BaCaSiS4 (Pnma)
functional: an estimate of Eu²⁺'s light (r2SCAN+U ΔSCF and a learned potential's force constants)
estimated ΔE_Stokes(Eu²⁺): 0.42 eV
estimated FWHM of the Eu²⁺ emission band at 300 K: 253 meV

KNaSiF6 (potassium sodium hexafluorosilicate) (F-43m), site: K
functional: an estimate of Eu²⁺'s light (r2SCAN+U ΔSCF and a learned potential's force constants)
estimated ΔE_Stokes(Eu²⁺): 0.18 eV
estimated FWHM of the Eu²⁺ emission band at 300 K: 162 meV

K4NaAlS4 (I-4)
functional: an estimate of Eu²⁺'s light (r2SCAN+U ΔSCF and a learned potential's force constants)
estimated ΔE_Stokes(Eu²⁺): 0.69 eV
estimated FWHM of the Eu²⁺ emission band at 300 K: 323 meV